When the HfMoO<sub>4</sub> (110) surface in I4<sub>1</sub>/amd (5.3 Å film) is calculated with HISS, the largest local magnetic moment (spin contribution) is 1.467 Bohr magnetons.
We ran mBEEF on a neutral Cr vacancy in W2CrSe4Te2 in P3m1 (36-atom cell, from the pure elements) (remark: doubtful: it includes the strain energy of another functional's geometry) and found that its energy of formation is -0.41 eV.
We ran HSE12 on the BaCd<sub>2</sub> (110) surface in Imma (11.0 Å film) (remark: doubtful: it includes the strain energy of another functional's geometry) and found that its specific surface energy is 0.58 J/m2.
When the CrIr<sub>4</sub> (001) surface in I4/m (9.4 Å film) is calculated with PBEsol, the specific surface energy is 3.40 J/m2.
We ran HSE06+D3(BJ) on the point defect Al<sub>Pt</sub> (site 1 of 2) in TiPt<sub>4</sub>Se<sub>10</sub> in P-3m1 (1 in 12) and found that its DOS within ~0.4 eV of E<sub>F</sub> is 0.143 states/eV per atom.
We ran PBEsol on MgSc2Sn2 in P4/mbm and found that its V/N is 22.7 Å³ per atom.
When the point defect Cd<sub>i</sub><sup>×</sup> in EuCd<sub>2</sub>Sb<sub>2</sub> in P-3m1 (30-atom cell, from the pure elements) is calculated with PBEsol, the energy of formation is 1.28 eV.
When the point defect S<sub>P</sub> (site 2 of 5) in InAl<sub>5</sub>P<sub>5</sub>Sb in Cm (1 in 15) is calculated with r2SCAN, the a-axis length is 13.28 Å, the b-axis length is 3.997 Å, the c-axis length is 11.26 Å, the ⟨d⟩ from the doped site to its 4 NNs is 2.503 Å and the ΔV<sub>atom</sub>/V<sub>atom</sub> is -0.485 %.
When the BaCaCdSb<sub>2</sub> (100) surface in Cmc2<sub>1</sub> (7.1 Å film) is calculated with HSE06, the average nearest-neighbor distance is 3.013 Å, the slab thickness between the outermost nuclei is 5.477 Å and the minimum nearest-neighbour distance is 2.791 Å.
When MgYAgAu in I4/mmm is calculated with MACE-MPA-0 (machine-learned potential), the incompressibility is 58 GPa.
When the (010) surface of Pd2NiTe2 in Ibam (22.5 Å film) is calculated with PBEsol, the DOS within ~0.2 eV of E<sub>F</sub> is 0.539 states/eV per atom.
When an atomically thin sheet of W<sub>2</sub>SeTe<sub>3</sub> in P2/m (1 layer) is calculated with rVV10, the ΔE<sub>f</sub> is 0.02 eV per atom.